Simulation summary

Sb$_{2}$OSe$_{2}$ (C2/m) | r2SCAN+rVV10 | rigidity modulus 19.8 GPa | tensile modulus 48.6 GPa | Poisson's ratio (μ) 0.23 | D$_{calc}$ 5.80 g/cm3 | bulk modulus (K) 26.7 GPa | universal anisotropy 3.1
YbNiSn (Pnma) | r²SCAN | rigidity modulus 34.2 GPa | tensile modulus 90.2 GPa | Poisson's ratio (μ) 0.32 | D$_{calc}$ 9.68 g/cm3 | bulk modulus (K) 82.4 GPa | universal anisotropy 0.37
Bi$_{5}$CuS$_{8}$ (C2) | r²SCAN | rigidity modulus 22.4 GPa | tensile modulus 57.5 GPa | Poisson's ratio (μ) 0.28 | D$_{calc}$ 6.54 g/cm3 | bulk modulus (K) 43.2 GPa | universal anisotropy 0.79
PbCoOsO$_{6}$ (P312) | r2SCAN+U | rigidity modulus 50.8 GPa | tensile modulus 130 GPa | Poisson's ratio (μ) 0.28 | D$_{calc}$ 8.01 g/cm3 | bulk modulus (K) 84.4 GPa | universal anisotropy 1.2
MgCr$_{3}$(SO$_{4}$)$_{3}$(SeO$_{4}$)$_{3}$ (P1) | r2SCAN+U | rigidity modulus 35.7 GPa | tensile modulus 88.1 GPa | Poisson's ratio (μ) 0.24 | D$_{calc}$ 3.33 g/cm3 | bulk modulus (K) 55.1 GPa | universal anisotropy 0.40
Ba$_{2}$IrPtSn$_{4}$ (Amm2) | r²SCAN | rigidity modulus 25.9 GPa | tensile modulus 68.1 GPa | Poisson's ratio (μ) 0.32 | D$_{calc}$ 8.69 g/cm3 | bulk modulus (K) 59.0 GPa | universal anisotropy 1.2
Ca2LaGe4 (Immm) | r²SCAN | rigidity modulus 38.7 GPa | tensile modulus 95.0 GPa | Poisson's ratio (μ) 0.23 | D$_{calc}$ 5.00 g/cm3 | bulk modulus (K) 57.7 GPa | universal anisotropy 0.29
MnTe6O13 (R-3) | r2SCAN+U | rigidity modulus 31.1 GPa | tensile modulus 74.8 GPa | Poisson's ratio (μ) 0.20 | D$_{calc}$ 5.77 g/cm3 | bulk modulus (K) 42.0 GPa | universal anisotropy 0.59
CoIr2Zn (R3m) | r²SCAN | rigidity modulus 120 GPa | tensile modulus 312 GPa | Poisson's ratio (μ) 0.30 | D$_{calc}$ 15.8 g/cm3 | bulk modulus (K) 254 GPa | universal anisotropy 0.61
Mg4IrAg (C2/m) | r²SCAN | rigidity modulus 36.6 GPa | tensile modulus 92.5 GPa | Poisson's ratio (μ) 0.26 | D$_{calc}$ 6.11 g/cm3 | bulk modulus (K) 61.4 GPa | universal anisotropy 3.9
W$_{3}$CoB$_{4}$ (Pmm2) | r²SCAN | rigidity modulus 192 GPa | tensile modulus 485 GPa | Poisson's ratio (μ) 0.26 | D$_{calc}$ 13.9 g/cm3 | bulk modulus (K) 342 GPa | universal anisotropy 0.10
Sr$_{2}$Pt$_{2}$Zn (Immm) | r²SCAN | rigidity modulus 32.0 GPa | tensile modulus 83.8 GPa | Poisson's ratio (μ) 0.31 | D$_{calc}$ 8.95 g/cm3 | bulk modulus (K) 71.4 GPa | universal anisotropy 0.27
Sn2AsP (R-3m) | r²SCAN | rigidity modulus 46.3 GPa | tensile modulus 116 GPa | Poisson's ratio (μ) 0.25 | D$_{calc}$ 6.32 g/cm3 | bulk modulus (K) 76.7 GPa | universal anisotropy 0.45
V$_{4}$Mo$_{3}$Pd (P4/mmm) | r²SCAN | rigidity modulus 77.0 GPa | tensile modulus 208 GPa | Poisson's ratio (μ) 0.35 | D$_{calc}$ 8.72 g/cm3 | bulk modulus (K) 231 GPa | universal anisotropy 0.71
La$_{2}$Pt$_{4}$Zn$_{3}$Al (P$\bar{4}$m2) | r²SCAN | rigidity modulus 26.9 GPa | tensile modulus 75.0 GPa | Poisson's ratio (μ) 0.40 | D$_{calc}$ 11.1 g/cm3 | bulk modulus (K) 121 GPa | universal anisotropy 0.30
Li$_{2}$HfTeO$_{6}$ (R3) | r²SCAN | rigidity modulus 104 GPa | tensile modulus 249 GPa | Poisson's ratio (μ) 0.20 | D$_{calc}$ 6.52 g/cm3 | bulk modulus (K) 138 GPa | universal anisotropy 0.52
C13H16O (Cc) | r2SCAN+rVV10 | rigidity modulus 6.7 GPa | tensile modulus 17.1 GPa | Poisson's ratio (μ) 0.28 | D$_{calc}$ 1.28 g/cm3 | bulk modulus (K) 12.6 GPa | universal anisotropy 0.54
HfTi$_{4}$N$_{6}$ (Cmcm) | r²SCAN | rigidity modulus 169 GPa | tensile modulus 419 GPa | Poisson's ratio (μ) 0.24 | D$_{calc}$ 6.83 g/cm3 | bulk modulus (K) 264 GPa | universal anisotropy 0.20
VRh$_{2}$Ir (Ama2) | r²SCAN | rigidity modulus 159 GPa | tensile modulus 407 GPa | Poisson's ratio (μ) 0.28 | D$_{calc}$ 13.8 g/cm3 | bulk modulus (K) 302 GPa | universal anisotropy 0.17
ZrTaSe$_{4}$ (C2/m) | r2SCAN+rVV10 | rigidity modulus 27.6 GPa | tensile modulus 67.2 GPa | Poisson's ratio (μ) 0.22 | D$_{calc}$ 6.87 g/cm3 | bulk modulus (K) 33.1 GPa | universal anisotropy 3.2
NiAuIn$_{4}$ (P4/mmm) | r²SCAN | rigidity modulus 33.3 GPa | tensile modulus 88.2 GPa | Poisson's ratio (μ) 0.33 | D$_{calc}$ 9.22 g/cm3 | bulk modulus (K) 84.6 GPa | universal anisotropy 0.03
IrNb3S6 (P6322) | r²SCAN | rigidity modulus 80.7 GPa | tensile modulus 196 GPa | Poisson's ratio (μ) 0.22 | D$_{calc}$ 6.35 g/cm3 | bulk modulus (K) 115 GPa | universal anisotropy 0.03
Mg$_{8}$SnBi$_{2}$ (C2/m) | r²SCAN | rigidity modulus 16.5 GPa | tensile modulus 43.5 GPa | Poisson's ratio (μ) 0.32 | D$_{calc}$ 4.58 g/cm3 | bulk modulus (K) 38.9 GPa | universal anisotropy 1.2
KSnF$_{3}$ (P$\bar{1}$) | r²SCAN | rigidity modulus 9.4 GPa | tensile modulus 24.3 GPa | Poisson's ratio (μ) 0.29 | D$_{calc}$ 3.83 g/cm3 | bulk modulus (K) 18.5 GPa | universal anisotropy 1.3